Calculated properties

- Ga2CS [R3m, No. 160]: PBEsol a-axis lattice constant 3.504 Å, c-axis lattice parameter 18.35 Å, calculated density 4.684 g cm⁻³, mean nearest-neighbour distance 2.086 Å, closest atom–atom distance 1.971 Å